{"formula": "Ga3InP2Sb2", "sg": "R3m", "case": "sheared by +1.5% between the [11-20] and [1-100] axes", "xc": "r2SCAN meta-GGA", "strain energy [meV/atom]": 0.592, "shear stress component [GPa]": 0.506}
{"formula": "Hg4SSe2Te", "sg": "I-42m", "xc": "r2SCAN meta-GGA", "unit cell dimension a [Å]": 6.221, "lattice parameter c [Å]": 12.40, "density [g/cm3]": 7.750, "mean nearest-neighbour distance [Å]": 2.636}
{"formula": "Ba2Ga4Te5Se3", "sg": "Pm", "xc": "BEEF-vdW", "electron band mass [m_e]": 0.32}
{"formula": "rhombohedral CuScO2", "case": "-0.8% uniaxial deformation along [1-100]", "xc": "r2SCAN meta-GGA", "min. optical phonon freq. at Γ (imag. as negative) [1/cm]": 137.9, "average ε_∞": 5.523, "mean long-wavelength refractive index": 2.350}
{"formula": "BiInCs2I6", "sg": "R-3", "xc": "revM06", "theoretical direct gap E_g,dir [eV]": 2.459}
{"formula": "ScTeSe", "sg": "Cm", "xc": "DFT-LDA", "average volume per atom [A^3/atom]": 23}
{"formula": "Ag2KSbCl6", "sg": "R-3", "xc": "PET-MAD-S 1.6 (machine-learned potential)", "remark": "without LO-TO splitting", "highest phonon wavenumber at q = 0 (without LO–TO splitting) [1/cm]": 243}
{"formula": "TiHfOS", "sg": "P-3m1", "xc": "HISS", "theoretical VBM–CBM gap [eV]": 0.0}
{"formula": "PdIrBaO6", "sg": "P312", "case": "(0001) biaxial strain, ε = -1.6%", "xc": "HSE06 hybrid DFT", "net magnetization [μ_B/atom]": 0.3}
{"formula": "SnPtNb6", "sg": "Pm-3", "xc": "PET-MAD-S 1.6 (machine-learned potential)", "bulk modulus B [GPa]": 160}
{"formula": "Sc2S2O6ClF", "sg": "Pm", "xc": "DFT (PBEsol)", "modulus of rigidity (Hill average) [GPa]": 23.08, "isotropic Young's modulus in the Voigt–Reuss–Hill (VRH) scheme [GPa]": 59.99, "Poisson's ratio (Voigt–Reuss–Hill average)": 0.300, "longitudinal acoustic velocity (polycrystalline average) [km s⁻¹]": 5.533, "polycrystalline transverse sound velocity [km s⁻¹]": 2.959}
{"formula": "BaMgPt2In", "sg": "F222", "xc": "SevenNet-0 (machine-learned potential)", "average volume per atom [A^3/atom]": 24}